Simulation summary

Task: estimate the r²SCAN+rVV10 result for Ba2OTe (Cmcm).
Answer: effective electron mass in the c direction 0.34 m0, electron effective mass along [100] 0.56 m0 and effective electron mass in the b direction 1.2 m0

Task: estimate the r2SCAN result for Y₂NiRh₃ (#166).
Answer: unscreened free-carrier plasma energy ħω_p 3.50 eV, ħω of the lowest plasmon 9.63 eV, quasi-static Q_LSPR (−ε1/ε2) at 633 nm 0.24, solar energy absorption of an opaque layer 36 %, visible light transmission (VLT) through a 10 nm film 20 % and width of the hyperbolic region 0.00 eV

Q: What does r2SCAN give for Nb₂VRh (#40)?
A: The mean net atomic charge of Nb from Bader analysis is 0.60 e, the mean net atomic charge of V from Bader analysis is 0.68 e and the mean net atomic charge of Rh from Bader analysis is -1.87 e.

Task: estimate the r2SCAN result for La₂PdPt₃Sn₂ (#156).
Answer: worst-axis ρ0λ 20.6 ×10⁻¹⁶ Ω m²